First-principles data

Within RPBE//r²SCAN+rVV10, the etch step *RhF3 + *F → RhF4(g) (the Rh is an adatom, and takes F from the terrace) on Rh(111) + 9.1 F nm⁻² (terrace) (0.99 nm² cell) (remark: not checked against measurements; its electronic state is in doubt; r2SCAN+rVV10's magnetism here may be an artefact) is found to have a reaction energy to the adsorbed products, before desorption of -0.49 eV and a ΔE_reaction (product adsorbed, most stable form found) of -0.43 eV.
Within ωB97X-D3(BJ), gaseous SiClI3⁻ (doublet, anion of: chlorotriiodosilane) is found to have a largest iodine–silicon–iodine bond angle of 145 degrees.
An O atom (bonded to 3 Ga; 2.85 Å from the defect) at an O vacancy (charge +2; the missing O was bonded to 2 In and 2 Ga; nearest metals In at 2.1 Å, Ga at 2.4 Å, Ga at 2.5 Å, In at 2.5 Å and Ga at 3.6 Å) in a-In-Ga-O (cation ratio In:Ga = 1:2) was studied in LAK on r²SCAN geometries (remark: such values missed their lab check; a learned potential made the glass), where its ¹⁷O quadrupole coupling constant (C_Q) equals 5.65 MHz.
Within r²SCAN+rVV10, the reaction Ru(EtCp)2 → C14H17Ru* + H* (by C-H scission; Ru(EtCp)2 = bis(ethylcyclopentadienyl)ruthenium) at a full inhibitor layer of thiophene (bound by thiophene → C4H4S*; 2.5 per nm²), less one molecule per cell, on bare Ru(0001) (1.57 nm² cell) (remark: not checked against measurements; an unconfirmed saddle) is found to have an energy of the transition state with respect to the separated reactants of -0.41 eV, a ΔE‡ (from the adsorbed state) of 0.80 eV and a ΔETS, inhibited minus uninhibited surface, each at its best site of 1.88 eV.
Within RPBE, the asymmetric 61.9° grain boundary (1 -5 5)/(-7 -1 1) (Σ17) in fluorite CoSi2 (remark: not checked against measurements; may depend on the cell's size) is found to have a specific grain boundary energy of 0.89 J/m2.
Co_i in cadmoselite (cadmium(II) selenide) was studied in r²SCAN+rVV10, where its net atomic charge of Co from Bader analysis, defect charge state +2 equals 0.76 e and its net atomic charge of Co from Bader analysis, defect charge state +1 equals 0.48 e.
Within rev-vdW-DF2//r²SCAN+rVV10, the reaction In(CO)* + 3 F* → In vacancy + InF3(CO)(g) at a top In atom (originally bonded to 6 F) on InF3(01-12) (1.17 nm² cell) (remark: not checked against measurements) is found to have a ΔE_des of the etch product of 4.08 eV.
A Sn atom (in C8H25N4Sn; bonded to 4 N, and to O of the surface) of reacted Sn(NMe2)4 (turned into C8H25N4Sn (with H from the slab, on O)) on am-SiO2 with a surface OH concentration of 4.1 per nm² (coverage 0.69 per nm²) was studied in HSE06 ΔSCF on r²SCAN+rVV10 geometries (remark: not checked against measurements; one small patch, and a learned potential made the glass; the surface is metastable, as it has a lower form; other products may be lower), where its core-level Sn 3d5/2 binding-energy shift (relative to Sn bonded to 4 N in gaseous Sn(NMe2)4) equals 0.67 eV.